Relaxed structures from a DFT study of the reaction Co(acac)2* → Co(CH3C(O)CHC(CH2)O)(acac)* + H* on Si-terminated CoSi2(111) precovered with 4.0 CH3 per nm²

They can include metastable forms and reference structures, such as a clean host or a free molecule. Learned potentials proposed many of the starting structures, and made any amorphous part.

A slab (C6Co48H18Si96), relaxed in rev-vdW-DF2 with the first 72 atoms held:
168
Lattice="13.1029 0 0 -6.5515 11.3475 0 0 0 30" pbc="T T F"
Si 4.368 0 6
Si 10.919 0 6
Si 1.092 1.891 6
Si 7.643 1.891 6
Si -2.184 3.783 6
Si 4.368 3.783 6
Si 1.092 5.674 6
Si 7.643 5.674 6
Si -2.184 7.565 6
Si 4.368 7.565 6
Si -5.46 9.456 6
Si 1.092 9.456 6
Co 2.184 0 6.772
Co 8.735 0 6.772
Co -1.092 1.891 6.772
Co 5.46 1.891 6.772
Co 2.184 3.783 6.772
Co 8.735 3.783 6.772
Co -1.092 5.674 6.772
Co 5.459 5.674 6.772
Co -4.368 7.565 6.772
Co 2.184 7.565 6.772
Co -1.092 9.456 6.772
Co 5.459 9.456 6.772
Si 0 0 7.544
Si 6.551 0 7.544
Si 3.276 1.891 7.544
Si 9.827 1.891 7.544
Si 0 3.783 7.544
Si 6.551 3.783 7.544
Si -3.276 5.674 7.544
Si 3.276 5.674 7.544
Si 0 7.565 7.544
Si 6.551 7.565 7.544
Si -3.276 9.456 7.544
Si 3.276 9.456 7.544
Si 2.184 0 9.088
Si 8.735 0 9.088
Si -1.092 1.891 9.088
Si 5.46 1.891 9.088
Si 2.184 3.783 9.088
Si 8.735 3.783 9.088
Si -1.092 5.674 9.088
Si 5.459 5.674 9.088
Si -4.368 7.565 9.088
Si 2.184 7.565 9.088
Si -1.092 9.456 9.088
Si 5.459 9.456 9.088
Co 0 0 9.861
Co 6.551 0 9.861
Co 3.276 1.891 9.861
Co 9.827 1.891 9.861
Co 0 3.783 9.861
Co 6.551 3.783 9.861
Co -3.276 5.674 9.861
Co 3.276 5.674 9.861
Co 0 7.565 9.861
Co 6.551 7.565 9.861
Co -3.276 9.456 9.861
Co 3.276 9.456 9.861
Si 4.368 0 10.633
Si 10.919 0 10.633
Si 1.092 1.891 10.633
Si 7.643 1.891 10.633
Si -2.184 3.783 10.633
Si 4.368 3.783 10.633
Si 1.092 5.674 10.633
Si 7.643 5.674 10.633
Si -2.184 7.565 10.633
Si 4.368 7.565 10.633
Si -5.46 9.456 10.633
Si 1.092 9.456 10.633
Si 0.009 3.773 12.143
Si 6.582 3.791 12.144
Si 9.834 5.64 12.133
Si 3.298 5.687 12.142
Si -0.008 7.561 12.144
Si 6.554 7.574 12.143
Si -0.016 0.046 12.165
Si 6.545 0.013 12.162
Si 3.281 1.902 12.153
Si 9.838 1.912 12.163
Si -3.265 9.493 12.159
Si 3.233 9.459 12.152
Co 10.874 0.015 12.941
Co -2.191 7.571 12.884
Co 1.036 9.459 12.932
Co 7.684 1.908 13.028
Co -2.137 3.791 13.045
Co 4.41 3.816 13.016
Co 1.121 5.705 12.969
Co 7.679 5.699 13.012
Co 4.372 7.608 13
Co -5.457 9.509 12.979
Co 4.388 0.024 13.065
Co 1.094 1.926 13.069
Si 2.214 3.812 13.53
Si -1.075 5.703 13.514
Si 5.485 5.706 13.54
Si -4.352 7.594 13.504
Si 5.447 9.493 13.532
Si 2.184 0.022 13.596
Si 5.484 1.92 13.558
Si 8.765 3.802 13.588
Si 2.174 7.591 13.563
Si 11.987 1.849 13.673
Si -1.133 9.401 13.66
Si 2.139 11.293 13.656
Si -2.454 7.087 15.173
Si 7.284 8.851 15.224
Si 0.8 9.004 15.22
Si 4.057 10.863 15.219
Si 7.319 1.369 15.292
Si 4.037 3.202 15.331
Si 10.649 3.265 15.343
Si 0.825 5.126 15.267
Si 7.326 5.11 15.333
Si 4.055 6.972 15.288
Si -2.542 10.779 15.313
Si 0.764 1.322 15.353
Co 1.848 3.196 15.64
Co 5.129 5.071 15.644
Co 8.439 6.996 15.643
Co 5.121 1.287 15.687
Co 8.439 3.217 15.739
Co -1.376 5.168 15.663
Co 1.855 7.052 15.742
Co 5.094 8.897 15.692
Co -4.738 10.712 15.751
Co 11.697 1.345 15.932
Co -1.389 8.938 15.972
Co 1.887 10.852 15.975
Si -0.302 7.03 16.506
Si -3.61 8.856 16.523
Si 2.959 8.933 16.538
Si 6.202 10.764 16.548
Si 9.534 1.4 16.613
Si 2.949 5.096 16.635
Si 9.544 5.152 16.627
Si 6.222 6.983 16.606
Si -0.296 10.845 16.609
Si 2.933 1.312 16.653
Si 6.221 3.208 16.651
Si -0.288 3.286 16.697
C 2.928 1.193 18.545
C 6.312 3.123 18.543
C 2.934 5.226 18.525
C 9.624 5.268 18.517
C 6.257 7.165 18.494
C -0.285 3.413 18.593
H 6.801 2.181 18.836
H -2.831 6.114 18.799
H 3.47 6.135 18.834
H 6.977 7.95 18.771
H 3.564 0.348 18.854
H 1.904 1.006 18.901
H 6.904 3.959 18.941
H 10.036 4.346 18.95
H -0.176 4.458 18.919
H 1.901 5.295 18.895
H 8.626 5.442 18.942
H 5.264 7.462 18.86
H 3.307 2.111 19.015
H 0.537 2.818 19.015
H -1.234 3.019 18.985
H 5.311 3.155 18.995
H 3.422 4.357 18.991
H 6.548 6.225 18.985
